InGa2 (No. 12) / r²SCAN / average volume per atom 20.7 Å³/atom
Cd3PbSn2Se4Te2 (C2) / r²SCAN / E_form -0.49 eV/atom
Pb4SSe2Te (P-4m2) / HISS+SOC (remark: doubtful) / electron band mass 0.56 mₑ
SnHgS2 (P-3m1) / GGA-PBEsol (remark: without LO-TO splitting) / highest-frequency Γ mode without LO–TO splitting 339 cm⁻¹
Sc2ZnAl3 (No. 166), biaxially strained by +0.75% in the (0001) plane / AM05 / average volume per atom 17.6 Å³/atom
YInAl2N4 (I-4) / r²SCAN / electron band mass 0.26 mₑ
ordered Ga0.8Al0.2P (No. 82) / HISS (remark: without LO-TO splitting) / highest-frequency Γ mode without LO–TO splitting 451 cm⁻¹
Sm3CoSn (Pm-3m), on the lattice of La3CoSn / PBEsol+DMFT / largest lasting magnetic moment of any d shell in the paramagnetic regime 0.035 μB / instantaneous d-shell moment (maximum over sites) 1.368 μB / quasiparticle mass enhancement 1.033
Mg2BN2I (No. 15) / PBEsol+SOC / calculated direct gap E_g,dir 3.249 eV
BaSrGa2Si2 (Pmm2) / GAM / density of states within about 0.4 eV of the Fermi energy 0.456 states/eV per atom / mixing energy relative to SrGaSi and BaGaSi in the P-6m2 structure 9.135 meV per atom
Ti4NbC4 (I4/m) / HSE (remark: without LO-TO splitting) / highest-frequency Γ mode without LO–TO splitting 691 cm⁻¹
Ag2CdGeTe4 (No. 121) / rev-vdW-DF2 / E_form -0.10 eV/atom